Calculated properties

Formula & Space group & System & observed & Functional & Remark & Result \\
\hline
Ti$_2$AgCu & P4mm, No. 99 & - & - & DFT (PBEsol) & - & density of states within about 0.2 eV of the Fermi energy 0.579 states/eV per atom; avg. Fermi velocity v$_F$ 3.740 10⁵ m/s; Voigt–Reuss–Hill shear modulus 61.87 GPa; E$_{VRH}$ 161.7 GPa; stiffness matrix element C11 187.1 GPa; stiffness matrix element C12 111.0 GPa \\
h-WO$_3$ & P6/mmm, No. 191 & neutral W vacancy, supercell of 24 atoms & - & DFT (PBEsol) & doubtful: the moment doesn't fit the electron count, so bands are partly filled on this k-mesh & calculated E$_{gap}$ (HOMO-LUMO) 0.000 eV \\
TiCoSb & R3m & Te substituting for Sb, under -2% of biaxial strain in the (111) plane (on the ordered crystal's own axes), 1 in 8 & - & DFT (LDA) & doubtful & net spin magnetization integrated over the cell 0.369 μB; maximum spin magnetic moment on a single atom 0.042 μB \\
WMo$_3$S$_3$Te$_5$ & Cm, No. 8 & neutral Mo vacancy (site 3 of 3), 24-atom supercell, referenced to the pure elements & - & r2SCAN+rVV10 & - & ΔE$_f$ 4.8 eV \\
Sn3GeS4 & - & sheet & - & hybrid DFT (HSE06) & - & calculated E$_{gap}$ 2.2 eV \\
PtCoO2 & R-3m & (11-20) surface, 5.6 Å film & - & DFT (PBEsol) & - & density of states within about 0.2 eV of the Fermi energy 0.708 states/eV per atom; spin polarization near the Fermi level -31.64 %; maximum spin magnetic moment on a single atom 1.613 μB \\
rutile VO$_2$ & P4$_2$/mnm, No. 136 & (1 0 0) slab, 11.5 Å thin film & VO2 (P21/c): work function = 4.81 eV & DFT (PBE) & - & work function Φ 5.8 eV \\
Mn$_2$GaAl & Pmmm, No. 47 & (1 1 0) slab, 10.9 Å thin film & - & DFT (r2SCAN) & - & maximum spin magnetic moment on a single atom 3.554 μB \\
MgZnSe2 & R3m & - & - & PET-OMAD-S+D3(BJ) (machine-learned potential) & - & bulk modulus 57 GPa \\
CrPS4 & C2/m & sheet, 2 layers & - & HSE03 & - & conduction band minimum below the vacuum level 4.6 eV \\
Co$_3$O$_4$ & I4$_1$/amd, No. 141 & substitutional Ni on the Co site (6-fold site), 1/12 substitution & - & SCAN & doubtful: a reported test of magnetic order or of stability may not show what is said of it & net spin magnetization integrated over the cell 11 μB \\
CdI2-type NiO$_2$ & - & - & - & HSEsol & - & calculated E$_{gap}$ 2.2 eV \\